When Ga3Al2N4P (R3m) (+2.4% uniaxial strain along [0001]) is calculated with r²SCAN, the mean transverse strain ε_trans is -0.442 %. When 3R-NbS2 (R3m) (+2% uniaxial strain along [11-20]) is calculated with r2SCAN+D3(BJ), the mean transverse strain ε_trans is -0.469 %. When Pt2Al3 (P-3m1) ([11-20] axis strained uniaxially by -2%) is calculated with r²SCAN, the mean transverse strain ε_trans is 0.605 %. We ran HSE on NiMoF6 (R-3) ([0001] axis strained uniaxially by -1.2%) and found that its mean transverse strain ε_trans is 0.715 %. We ran r²SCAN on Sc2InSe (R-3m) ([11-20] axis strained uniaxially by -1.5%) and found that its mean transverse strain ε_trans is 0.470 %. We ran r²SCAN on In2Ga5P7 (R3m) ([0001] axis strained uniaxially by +4.5%) and found that its mean transverse strain ε_trans is -0.772 %. We ran r²SCAN on Cu5Ge (R32) ([11-20] axis strained uniaxially by -0.75%) and found that its mean transverse strain ε_trans is 0.283 %. When barium fluoride (P4/nmm) ([110] axis strained uniaxially by -1%) is calculated with HSE, the mean transverse strain ε_trans is 0.344 %. We ran r2SCAN+D3(BJ) on HfTaSnTe6 (P3m1) (-1.5% uniaxial strain along [1-100]) and found that its mean transverse strain ε_trans is 0.406 %. When CoPtPdNi5 (P4/mmm) ([110] axis strained uniaxially by -1%) is calculated with GGA-PBEsol, the mean transverse strain ε_trans is 0.334 %. When BaSrCo4O8 (P-3) ([0001] axis strained uniaxially by +3%) is calculated with GGA-PBEsol, the mean transverse strain ε_trans is -0.904 %. When LuPt2Al2 (P4/nmm) (+2% uniaxial strain along [110]) is calculated with r²SCAN, the mean transverse strain ε_trans is -0.647 %. We ran r²SCAN on TaCu5 (P-62m) ([0001] axis strained uniaxially by +1%) and found that its mean transverse strain ε_trans is -0.209 %. When Zr2Mo2CrC5 (R3m) (+2% uniaxial strain along [0001]) is calculated with r²SCAN, the mean transverse strain ε_trans is -0.485 %. When NaHCl2 (Pnnm) ([010] axis strained uniaxially by +1.5%) is calculated with HSE, the mean transverse strain ε_trans is -0.465 %. We ran GGA-PBEsol on AlB2-type plutonium diboride ([0001] axis strained uniaxially by +1%) (remark: not the ground state) and found that its mean transverse strain ε_trans is -0.267 %.